Calculated properties

Calculations on triclinic Ga₄AlAsPSb₃ (space group P1, triclinic) (P1 ordering, 80% unlike pairs) with HSE yield a calculated energy band gap of 0.98 eV.
With rev-vdW-DF2, we obtain for trigonal WHf₃Se₂Te₆ (space group P3m1, trigonal) a calculated energy band gap of 0.00 eV.
Calculations on monoclinic Pb₂STe (space group Pm, monoclinic) with GGA-PBE yield a calculated energy band gap of 0.54 eV.
With PBE+D3(BJ), we obtain for Ca2P (space group R-3m) a calculated energy band gap of 0.00 eV.